First-principles data

Compound & Symmetry & Case & Functional & Remark & Result \\
\hline
the reaction Al(acac)(CH3)2* → Al(acac)(CH3)* + CH3* on Ni(111) & - & acac: acetylacetonate & RPBE//rev-vdW-DF2 & DFT didn't follow the whole path & transition-state energy relative to the gas-phase reactant 1.46 eV \\
amorphous Ga-Zn oxide (Ga:Zn = 5:1) & - & O atom (neighbours Ga at 1.89 Å (which has 4 O), Ga at 1.93 Å (4 O), Ga at 2.07 Å (4 O); 3.15 Å from the defect) at an O vacancy (charge +2; the missing O was bonded to 2 Ga and 2 Zn; nearest metals Ga at 2.2 Å, Ga at 2.4 Å, Zn at 2.5 Å, Zn at 2.8 Å and Ga at 3.4 Å), 1 eV broadening, energy scale calibrated to ZnO's measured peak & r2SCAN with a full core hole & such values missed their lab check; a learned potential made the glass & O K-edge absorption onset at a cross section of 0.25 Mb 532.40 eV; center of gravity of the O K-edge absorption from 528 to 548 eV 538.20 eV; O K-edge XAS peak position (1st of 3 peaks) 533.4 eV; energy of the 2nd of 3 peaks in the O K-edge XANES 534.7 eV; O K-edge photoabsorption peak location (no. 3 of 3) 538.1 eV \\
amorphous ternary oxide containing gallium and zinc in a mole ratio of 1 to 5 & - & O atom (bonded to 1 Ga and 3 Zn at 1.85 to 2.24 Å), defect-free quenched configuration #3 & LAK on r2SCAN geometries & such values missed their lab check; a learned potential made the glass & electric quadrupole coupling constant C_Q of the O-17 nucleus 3.26 MHz \\
In-Ga-Zn oxide (amorphous, 1:1:4 metal atomic ratio) & - & Ga atom (bonded to 4 O; 3.28 Å from the defect) at an O vacancy holding two H (charge +2; as one H on metal and a hydroxyl; the missing O was bonded to 1 In, 1 Ga and 2 Zn; nearest metals Ga at 1.9 Å, Zn at 2.0 Å, In at 2.6 Å, Ga at 3.3 Å and Zn at 3.5 Å) & HSE06 on r2SCAN geometries & such values missed their lab check; a learned potential made the glass; the structure isn't a minimum in HSE06 & ⁷¹Ga quadrupole coupling C_Q (eQV_zz/h) -10.4 MHz \\
the aqueous cleavage of the Si-Cl bond of Si(SiH3)3-Cl (a cluster model of silicon after a halogen's etch) by acid hydrolysis with H3O⁺ & - & 2 further explicit waters, etchant at 1 mol/L, associative path & r2SCAN-D4/SMD//B3LYP-D4 & this method missed its lab check; rough, as its top isn't a saddle; probably too high, as the hydronium must stay beside the bond & overall free-energy barrier ΔG‡ (25 °C, largest climb from the reactants or any earlier minimum) 82.4 kJ mol⁻¹; log10 k (Eyring, per bond, k in s⁻¹, 25 °C, 1 M etchant) -1.6 \\
clean (0001)-oriented α-Al2O3 surface & - & Ti atom (bonded to 4 O, and to 3 O of the surface) of intact adsorbed Ti(OMe)4, adsorbed at a surface density of 0.73 × 10¹⁴ per cm² & PBEsol ΔSCF on r2SCAN+rVV10 geometries & its lab check passed, but had no case like this; its calibration, in a metal, may not carry over; less sure, as electrons probably drifted into a level that the hole pulls down; less sure for a transition metal in a compound & BE(Ti 2p3/2) relative to E_vac of the surface prior to adsorption (single-line experimental calibration) 463.05 eV \\
rutile GeO2 & - & Co_Ge, spin magnetic moments of 1 and 0 μB in charge states 0 and -1, respectively & DFT (r2SCAN) & a lower electronic state was found; such values missed their lab check & spectral width of the emission at T = 0 K (e⁻ capture, initial q = 0) 0.53 eV \\
manganese-doped In2O3 (Ia-3) containing 9.5×10²⁰ cm⁻³ of substitutional Mn_In (3.12% of that sublattice) & - & periodic array of neutral dopants, site beside 6 O, at the undoped r2SCAN lattice, a competing form, moved to the site beside 6 O, site symmetry -3 & DFT (r2SCAN) & not checked against measurements & energy relative to the favoured configuration with site symmetry 2 0.29 eV; average distance from Mn to its nearest neighbors 2.066 Å; displacement Δr of Mn relative to the host lattice site 0.00 Å; magnetic moment per dopant atom 3.93 Bohr magnetons \\
Ga vacancy containing 3 extra H near the interface of an amorphous Al2O3 film on amorphous InGaZnO4 & - & distance from interface 1 into the amorphous InGaZnO4: 2.2 Å & hybrid DFT (HSE06) & one site in one model; includes a wider rearrangement of the stack; the passivant doesn't stay bonded at the defect; the defect moves or rebonds away from this site; its depth differs with its charge; not checked against measurements & total energy gain from adding 3 free H atoms, charge state 0 throughout 13.10 eV \\
reaction AlH3(N(CH3)3)* → AlH2(N(CH3)3)* + H* on Ru(0001) precovered with 1.3 hfac per nm² & - & 1.59 nm² cell, hfac: hexafluoroacetylacetonate & rev-vdW-DF2 & this method missed its lab check on clean surfaces' barriers; it may split as it lands & activation energy from the adsorbed reactant 0.08 eV \\
Al on Hf's site near the interface of amorphous HfO2 on amorphous Al2O3 & - & 5.5 Å into the amorphous HfO2 from interface 2, at a site bonded to 6 O & HISS & one site in one model; involves a charge at which the stack's own anions bond to each other; the same calculation in HSE06 missed its lab check & disproportionation energy U_eff for 2 D^q → D^(q+1) + D^(q−1), q = 0 -0.78 eV \\
Bi_6 on fully CH3-terminated Si(111) (one CH3 on each top Si atom) & - & lowest-energy structure found, unreacted with the surface & rev-vdW-DF2 & the same calculation in r2SCAN+rVV10 missed its lab check & cluster binding energy per atom vs. separated adatoms on the surface (positive = bound) 2.15 eV; binding energy of one atom to the rest of the adsorbed cluster, relative to an isolated adatom (positive if bound) 2.66 eV; Eb = (E_slab + n E_atom − E_cluster/slab)/n 2.31 eV; fragmentation energy into adsorbed clusters of 4 and 2 atoms 1.27 eV; fragmentation energy into adsorbed clusters of 3 and 3 atoms 2.69 eV \\
amorphous ternary oxide containing indium and zinc in a mole ratio of 1 to 2 & - & O atom (neighbours Zn at 1.92 Å (which has 4 O), In at 2.03 Å (5 O), In at 2.08 Å (6 O)), non-defective cell, melt-quench realization 2, spectrum broadened by 1 eV, photon energies calibrated using the experimental ZnO peak & LAK with a full core hole on r2SCAN geometries & such values missed their lab check; a learned potential made the glass & O K-edge absorption onset at a cross section of 0.25 Mb 531.32 eV; center of gravity of the O K-edge absorption from 528 to 548 eV 538.46 eV; O K-edge XAS peak position (1st of 2 peaks) 533.2 eV; energy of the 2nd of 2 peaks in the O K-edge XANES 536.2 eV \\
amorphous SiO2 with a surface OH density of 4.1 nm⁻² & - & band of the antisymmetric C-H stretch of CH2 bonded to C and N (one mode per cell) at the reacting site after the step O-H* + (O)2Hf(NEtMe)2* → (O)3Hf(NEtMe)* + HNEtMe (earlier: Hf(NEtMe)4 binds at O-H and loses NEtMe as HNEtMe, then the grafted group loses NEtMe as HNEtMe to another O-H), supercell cross-section 1.5 nm² & rev-vdW-DF2 & such values missed their lab check in r2SCAN+rVV10; one small patch, and a learned potential made the glass; the product may have lower forms & harmonic vibrational wavenumber ν̃ 2947 cm-1 \\
β-Si3N4 & #176 & Ti_Si–Si_N pair, charge +3, spin 1, on the N site with 3 Si at a mean 1.74 Å, about Cs symmetry, nucleus: Si with 4 N at 1.72 to 1.80 Å, 3.67 Å from the atom with the most spin, mean of 2 alike & PBEsol on HSE06 geometries & - & net spin within the atom's Voronoi cell 0.002 electrons \\
gas-phase dissociative ionization e⁻ + Mo(allyl)(CO)2 → Mo(allyl)(CO) + CO⁺ + 2 e⁻ & - & - & CCSD(T)//ωB97X-D3(BJ) & not checked against measurements; some of this molecule's thresholds have a large triples correction; a ground state's spin is unsure & reaction threshold energy from thermochemistry at 0 K 15.69 eV \\